Calculated properties

Compound, Case, Functional, Remark, Segregation energy from a substitutional site in bulk MoSi2 (negative if bound) [eV]
P substituting for Si at the (114)[1-10] symmetric tilt grain boundary in C11b MoSi2, "substituting on the most open Si site, one solute atom per 0.81 nm²", r2SCAN, not checked against measurements, -0.36